{"compound": "AuCuSn2", "space_group": "P3m1", "method": "DFT-PBEsol", "mean density of states in a window of roughly ±0.4 eV centred on E_F [states/eV per atom]": 0.329}
{"compound": "SrCaHgSn", "space_group": "I-4m2, no. 119", "method": "DFT-PBEsol", "highest Γ-point phonon frequency of the simulation cell [cm⁻¹]": 165.2, "excess enthalpy over a mechanical mixture of Fm-3m Sr2HgSn and Fm-3m Ca2HgSn [meV atom⁻¹]": 8.361}